First-principles data

[LDA] polar orthorhombic Hf0.75Zr0.25O2 with Ge substituting for 3.12% of the cations, zero pressure, one Hf23Zr8GeO64 SQS (remark: not checked against measurements): Hill-averaged bulk modulus = 226 GPa, Hill average of the shear modulus, μH = 113 GPa
[r2SCAN+rVV10] monoclinic (P21/c) ZrO2 with Al on 6.25% of the cation sites and Cl on 3.12% of the anion sites, stress-free, one quasi-random Zr30Al2O62Cl2 cell (remark: not checked against measurements): Hill-averaged bulk modulus = 203 GPa, Hill average of the shear modulus, μH = 87 GPa
[HSE06] polar o-HfO2 co-doped on the cation sublattice with La (3.12%) and P (3.12%), zero pressure, one Hf30LaPO64 SQS (remark: not checked against measurements): Hill-averaged bulk modulus = 194 GPa, Hill average of the shear modulus, μH = 100 GPa
[r2SCAN+rVV10] Ce-doped Pca21 ZrO2, 12.5% of cation sites, with (100)-layered dopants occupying adjacent cation planes in sequence, variable-cell relaxation to zero stress, Zr28Ce4O64 supercell (remark: not checked against measurements): Hill-averaged bulk modulus = 200 GPa, Hill average of the shear modulus, μH = 100 GPa